Calculated properties

r2SCAN+rVV10 gives tetragonal Rb₂CdGeTe₄ (I-42m, tetragonal) a shortest Ge–Te bond length of 2.62 Å, a shortest Cd–Te bond length of 2.87 Å and a distance between nearest rubidium atoms of 3.64 Å. r2SCAN gives monoclinic Pd₂Pt₂Au₃ (C2/m, monoclinic) an interband part of Im ε(ω) at a photon energy of 0.5 eV of 127, an interband part of Im ε(ω) at a photon energy of 0.75 eV of 68, an interband part of Im ε(ω) at a photon energy of 1 eV of 46, an interband part of Im ε(ω) at a photon energy of 1.25 eV of 35, an interband part of Im ε(ω) at a photon energy of 1.5 eV of 26 and an interband part of Im ε(ω) at a photon energy of 2 eV of 18. r2SCAN+rVV10 predicts that triclinic C₁₆H₁₆O₂S (P-1, triclinic) has an energy offset between the first and second valence bands of 0.01 eV. r2SCAN gives tetragonal Ba₂RhPt₃In₄ (P-4m2, tetragonal) a shortest Pt–In bond length of 2.69 Å, a shortest Rh–In bond length of 2.69 Å and a shortest Ba–Rh bond length of 3.50 Å. r2SCAN gives monoclinic MoCoNi₃ (Cm, monoclinic) an electronic DOS at the Fermi energy of 0.83 per eV per atom. r2SCAN predicts that orthorhombic InGa₃Sn₂ (Cmmm, orthorhombic) has a ρλ along the worst axis of 7.46 ×10⁻¹⁶ Ω m². r2SCAN gives orthorhombic TlGaO₂ (Ima2, orthorhombic) an electron effective mass m_n* (density of states) of 1.4 m0, a N_c at 300 K of 4e+19 cm⁻³, a gap to the next-higher conduction band of 1.49 eV, a hole effective mass of 1.6 m0, a hole DOS mass m_dh of 3.1 m0 and a N_V (300 K) of 1.3e+20 cm⁻³. r2SCAN+rVV10 gives triclinic C₂₆H₂₄CoN₂O₁₂ (P-1, triclinic) a T_C of 0.12 K, a mean-field ordering temperature of 0.30 K, a Θ_CW of 0.30 K and a magnon bandwidth W of 0.10 meV.